DFT results

ZnSnSe2 [Imma] by rev-vdW-DF2 => formation energy -0.23 eV/atom
La2ScGaO6 [P4/mmm] by MACE-MPA-0 (machine-learned potential) => formation energy -3.13 eV/atom
Ga$_{4}$HfO$_{8}$ [C2/m, no. 12] by DFT-PBEsol => formation energy -2.34 eV/atom
LuBr$_{2}$ [Fm$\bar{3}$m, no. 225] by PET-OMAD-S (machine-learned potential) => formation energy -1.28 eV/atom